* indium gallium zinc oxide (InGaZnO4) in P2/m, F interstitial defect, ordered cations, spin moment of 1 μB in the 0 charge state and 0 μB in the -1 charge state: HSE06 + one-dimensional multiphonon theory (remark: the carrier changes its orbital on the way; one vibration describes it poorly; other routes probably dominate; such values missed their lab check badly, and real capture can be far faster) direct MPE electron capture cross section at room temperature (initial charge 0) 5.7e-17 cm², direct MPE electron capture cross section at 150 K (initial charge 0) 8.8e-17 cm², direct MPE electron capture cross section at 450 K (initial charge 0) 4.2e-17 cm², direct multiphonon electron capture coefficient at room temperature for the defect in charge state 0 1.3e-09 cm³/s, thermal activation energy of σ_n near 300 K, electron capture at q = 0 -0.02 eV
* O vacancy at the 180° domain wall on (010) in polar orthorhombic (Pca2₁) HfO2, with the tetragonal pattern reversed and the polar layers in register, which is locally Pbca, at +1% biaxial strain across the polar axis, charge 0, defect at (0.25, 0.75, 0.25) of the non-polar parent's cell, 3-fold O site, one defect per 53 Å² of wall: HSE06 on r2SCAN+rVV10 geometries (remark: not checked against measurements) binding energy of the defect to the domain wall, positive for attraction 0.008 eV, absolute value of the defect energy difference between the two domains 0.000 eV